Compound	Symmetry	System	Functional	Result
lacunar spinel GaTi4S8	-	-	r2SCAN	D_calc 3.44 g/cc; ΔE vs. competing phases -8 meV atom⁻¹; cohesive energy of the solid 4.94 eV per atom; DOS at the Fermi level 0.20 per eV per atom
orthorhombic perovskite CaMnO3(121) slab	-	-	r2SCAN+U	ionization energy 6.64 eV
CaThN2	R-3m, #166	-	r2SCANh, of the electrons alone, at long wavelengths	optical anisotropy Δn 0.237; refractive index 2.536
CaIn2O4	Pnma, #62	-	r2SCAN	electronic contribution to the dielectric constant from r2SCAN 4.17
MgBeTe2	I-42d, #122	-	an optimally tuned hybrid with spin-orbit coupling	theoretical band gap Eg 3.17 eV
LiNb3O8(101) slab	P2_1/c, #14	-	r2SCAN	surface energy γ 0.87 J m-2
BeTe	F-43m	-	Boltzmann equation in r2SCAN+rVV10	off-diagonal fraction κOD/κL at 300 K (BTE, r2SCAN) 0.26 %; κL anisotropy (max/min) at 300 K from the r²SCAN phonon BTE 1.00; 300 K lattice thermal conductivity (LTC) in the lowest-κ direction from r2SCAN Boltzmann transport calculations 83.41 W/(m·K); average phonon broadening relative to mode frequency at 300 K from the BTE with the r2SCAN functional 0.20 %; isotropic average of the lattice thermal conductivity tensor at 300 K (Boltzmann transport, r2SCAN meta-GGA) 83.41 W/(m·K)
YAlN2	Pna21	-	r2SCAN with independent particles and HSE06's gap	Abbe value 22.7; polarization anisotropy of the absorption onset 0.13 eV; ε∞ (IPA) 5.06; photovoltaic efficiency limit for an absorber thickness of 500 nm 0.1 %; abs. coeff. (589 nm) 0.00 per μm
Ca6Sn2NF	Fm-3m	-	r2SCAN	atomic volume 23.4 Å^3/atom
ZnSnO2	C2/m, #12	-	r2SCAN	formation energy from the elements -1.39 eV per atom
Ni12Ga3Sn	P4/mmm, #123	-	r2SCAN	formation energy from the elements -0.23 eV per atom
SrZn2O3	Pmn21	temperature: 300	r2SCAN	r2SCAN-BTE phonon thermal conductivity at 300 K, maximised over all directions 7.94 W/(m·K); κL (avg., isotopically pure, 300 K, r2SCAN-BTE) 6.46 W/(m·K); four-phonon scattering fraction for heat-carrying modes at 300 K from the Boltzmann transport equation with r2SCAN 9.3 %; phonon mean free path at 50% cumulative lattice thermal conductivity at 300 K (BTE, r2SCAN) 30.8 nm; κ_lat along the a axis at 300 K from the phonon Boltzmann equation in r2SCAN 7.94 W/(m·K); κph(300 K) parallel to b from the Peierls–Boltzmann equation at the r²SCAN level 5.49 W/(m·K)